Within SevenNet-0 (machine-learned potential), BaSrZrTiO6 (Pmm2) (remark: doubtful: the cell and its end members may not have kept one structure) is found to have an energy of mixing from BaSrTi2O6 and BaSrZr2O6 in the Pmm2 structure of 15.09 meV/atom.